[r2SCAN] Rh2LaSi2N (space group I4/mmm, no. 139): density of states N(E) averaged over approximately E_F ± 0.2 eV = 0.335 states/eV per atom
[MS-PBEl] Cu2HgGeSTe2Se (space group Cm): density of states N(E) averaged over approximately E_F ± 0.2 eV = 0.085 states/eV per atom
[PBEsol] Ni5Ta (space group F-43m, no. 216), under uniaxial strain of -1.2% in the [111] direction: density of states N(E) averaged over approximately E_F ± 0.2 eV = 0.735 states/eV per atom, strain energy = 1.714 meV/atom, applied uniaxial stress (σ > 0 for tension) = -4.052 GPa
[LDA] AgTi2ZrN (space group P4/mmm, no. 123), under uniaxial strain of +2% in the [110] direction: density of states N(E) averaged over approximately E_F ± 0.2 eV = 0.909 states/eV per atom, strain energy = 4.211 meV/atom, applied uniaxial stress (σ > 0 for tension) = 4.538 GPa